Calculated properties

crystal, symmetry, functional, energy of mixing from CdPSe3 and CdAsSe3 in the R-3 structure [meV/atom]
Cd2AsPSe6, R3, optB88-vdW, 3.741